Formula & Symmetry & System & Functional & Remark & Work function Φ [eV] \\
\hline
Sc$_{3}$RhGaAl$_{2}$Sn$_{2}$ (010) surface & Amm2 & 6.0 Å thick & SG4 & - & 3.81 \\
FeSb$_{2}$ (001) surface & Pnnm & 7.8 Å thick & PBEsol & doubtful & 4.36 \\
Ni$_{3}$CuAl$_{3}$ (11$\bar{2}$0) surface & R3m & 4.0 Å thick & r²SCAN & doubtful & 4.30 \\
Ti$_{2}$Co$_{7}$ & - & film, in (001) orientation,, ~12 Å thick, outermost Co replaced by Ir & r²SCAN & doubtful & 5.25 \\
PdCd & P4/mmm & (110) surface, 8.5 Å film & mBEEF & - & 4.25 \\
LaScNi$_{2}$Ga$_{2}$ (10$\bar{1}$0) surface & P$\bar{3}$m1 & 11.0 Å thick & HSE06 & - & 4.26 \\
Pt$_{3}$Ni (100) surface & I4/mmm & 3.8 Å thick & HSE06 & doubtful & 5.38 \\
Au$_{2}$Cu$_{3}$ (0001) surface & R$\bar{3}$m & 7.1 Å thick & PBEsol & doubtful & 4.82 \\
SrPtZn (100) surface & P4/nmm & 6.5 Å thick & r²SCAN & - & 3.32 \\
Sb$_{3}$Te$_{2}$ (11$\bar{2}$0) surface & R$\bar{3}$m & 10.5 Å thick & LDA & - & 4.89 \\
CaLaS$_{2}$ (110) surface & P4/mmm & 8.6 Å thick & r²SCAN+SOC & doubtful & 1.92 \\
Zr$_{2}$Co$_{2}$Al (100) surface & P4/mbm & 3.4 Å thick & r²SCAN & - & 3.19 \\
LaPd4Sn2 & P42/mnm & (001) surface, 10.6 Å film & PBEsol & - & 4.17 \\
Sc$_{4}$ZrRh (110) surface & C2/m & 12.6 Å thick & PBEsol & - & 3.05 \\
Nb3SiN & Cmcm & (110) surface, 9.4 Å film & r²SCAN+rVV10+SOC & - & 3.89 \\
HfSn$_{2}$S$_{2}$Se$_{4}$ & - & S-site As (AsS) in a sheet, on 1 of 6 sublattice sites & PBEsol & doubtful & 5.93 \\
AuAl (0001) surface & P6$_{3}$/mcm & 4.8 Å thick & HSE06 & doubtful & 4.53 \\
UAu$_{2}$Al$_{2}$ (110) surface & Cmme & 4.3 Å thick & PBEsol & not the ground state & 4.22 \\
BaRuIrAs$_{2}$ (100) surface & I$\bar{4}$m2 & 4.1 Å thick & HSE06 & - & 4.31 \\
MgScPtAu (110) surface & F$\bar{4}$3m & 9.2 Å thick & MS0 & - & 3.98 \\
Sr$_{2}$Cu (010) surface & C2/m & 8.6 Å thick & HSE06 & - & 2.70 \\
Ag$_{4}$Zn$_{5}$ & - & film, in (100) orientation,, parent-cubic {110} orientation, thickness of about 8 Å, with replacement of the outermost silver by gold & HSE06 & - & 4.20 \\
Mg$_{3}$VRh$_{4}$ (110) surface & P4/mmm & 6.5 Å thick & LDA & - & 4.41 \\
AgF$_{3}$ (100) surface & Pnma & 8.6 Å thick & SOGGA & - & 8.52 \\